RPBE on rescaled rev-vdW-DF2 geometries run on Sn in place of one Al atom in the top plane of the Al-terminated NiAl(100) surface (remark: the same calculation in rev-vdW-DF2 missed its lab check on pure metals) finished: segregation energy (from the like site 5.7 Å deep, negative if this site is favored) = -1.95 eV